DFT results

## H$_3$O⁺-assisted cleavage of the Si-Si bond in the silicon model cluster Si(SiH$_3$)$_2$(OH)-SiH$_3$ by HF in water, 3 more waters included explicitly, 1 mol dm⁻³ etchant with its components already associated, proceeds associatively
ωB97M-V/SMD//B3LYP-D4 results
remark: this method missed its lab check; a structure keeps a stray imaginary mode
Gibbs energy of the product complex relative to the separated reactants (25 °C): -88.6 kJ/mol

## Ge–Si bond cleavage in GeH(SiH$_3$)(OH)-SiH$_3$ (a cluster model of SiGe) by OH⁻ in aqueous solution, microsolvated by 3 extra waters, 1 mol/L etchant, associative route
DLPNO-CCSD(T)/CBS//B3LYP-D4 plus ωB97M-V/SMD solvation results
remark: this method missed its lab check
Gibbs energy of the product complex relative to the separated reactants (25 °C): -3.9 kJ/mol

## the aqueous cleavage of the Y-O bond of YCl2(H2O)-OY(OH)2(H2O) (a cluster model of Y2O3) by HCl, 3 further explicit waters, etchant at 1 mol/L, its parts already together, a path on which the metal first binds the new group
ωB97M-V/C-PCM//B3LYP-D4 results
remark: this method missed its lab check; includes the metal's uptake of water; the metal may hold too few waters; forms with a further bridge, which can be much lower, were left out
Gibbs energy of the product complex relative to the separated reactants (25 °C): -104.1 kJ/mol

## Si-Si dimer bond cleavage by aqueous HF$_2$⁻ at Si(OH)-Si in the H-terminated nine-atom Si(100) cage cluster model of silicon, microsolvated by 3 extra waters, 1 mol/L etchant, associative route
r2SCAN-D4/SMD//B3LYP-D4 results
remark: this method missed its lab check
Gibbs energy of the product complex relative to the separated reactants (25 °C): -74.3 kJ/mol

## Si–O bond cleavage in Si(OH)F$_2$-OSiH$_3$ (a cluster model of SiO$_2$) by HF together with H$_3$O⁺ in aqueous solution, 3 more waters included explicitly, 1 mol dm⁻³ etchant with its components already associated, proceeds associatively
ωB97M-V/SMD//B3LYP-D4 results
remark: this method missed its lab check
Gibbs energy of the product complex relative to the separated reactants (25 °C): 25.5 kJ/mol

## breaking of the Y-O bond in a cluster model of Y$_2$O$_3$, Y(OH)F(H$_2$O)-OY(OH)$_2$(H$_2$O), on reaction with H$_3$PO$_4$ in the aqueous phase, 3 additional explicit H₂O, etchant at 1 mol L⁻¹, path starting with binding of the new group at the metal center
ωB97M-V/SMD//B3LYP-D4 results
remark: this method missed its lab check; includes the metal's uptake of water; the metal may hold too few waters; forms with a further bridge, which can be much lower, were left out
Gibbs energy of the product complex relative to the separated reactants (25 °C): -144.4 kJ/mol

## Si–O bond cleavage in SiF$_3$-OH via acid hydrolysis with H$_3$O⁺ in water, microsolvated by 3 extra waters, 1 mol/L etchant, associative route
PBE0-D3(BJ)/SMD//B3LYP-D4 results
remark: this method missed its lab check; probably too high, as the hydronium must stay beside the bond
Gibbs energy of the product complex relative to the separated reactants (25 °C): 27.7 kJ/mol

## Ge-Si bond breaking by F⁻(aq) in SiGe modeled as a Ge(SiH$_3$)(OH)$_2$-SiH$_3$ cluster, microsolvated by 2 extra waters, 1 mol/L etchant, associative route
PBE0-D3(BJ)/SMD//B3LYP-D4 results
remark: this method missed its lab check
Gibbs energy of the product complex relative to the separated reactants (25 °C): 5.4 kJ/mol

## the aqueous cleavage of the Zn-O bond of Zn(OH)(H2O)2-OSn(OH)3 (a cluster model of an oxide of In, Ga, Zn or Sn, such as IGZO or ITO) by HF2⁻, 3 further explicit waters, etchant at 1 mol/L, a path on which the metal first binds the new group
PBE0-D3(BJ)/SMD//B3LYP-D4 results
remark: this method missed its lab check; includes the metal's uptake of water; the metal may hold too few waters; forms with a further bridge, which can be much lower, were left out
Gibbs energy of the product complex relative to the separated reactants (25 °C): -83.7 kJ/mol

## SiGe etching by aqueous HF$_2$⁻ plus NH$_4$⁺ (cluster Si(GeH$_3$)(OH)$_2$-GeH$_3$, Si-Ge bond broken), 3 more waters included explicitly, 1 mol dm⁻³ etchant with its components already associated, proceeds associatively
r2SCAN-D4/SMD//B3LYP-D4 results
remark: this method missed its lab check
Gibbs energy of the product complex relative to the separated reactants (25 °C): -89.1 kJ/mol

## the aqueous cleavage of the Si-Si bond of SiH(OH)-SiH2 in the ring SiH(OH)(SiH2)4 (a cluster model of amorphous silicon) by F⁻, 3 further explicit waters, etchant at 1 mol/L, associative path
LC-ωPBE-D3(BJ)/SMD//B3LYP-D4 results
remark: this method missed its lab check
Gibbs energy of the product complex relative to the separated reactants (25 °C): -48.1 kJ/mol

## the aqueous cleavage of the Si-Si bond of SiH2-SiH2 in the ring SiH2(SiH2)4 (a cluster model of amorphous silicon) by F⁻, 3 further explicit waters, etchant at 1 mol/L, associative path
ωB97M-V/SMD//B3LYP-D4 results
remark: this method missed its lab check
Gibbs energy of the product complex relative to the separated reactants (25 °C): -40.6 kJ/mol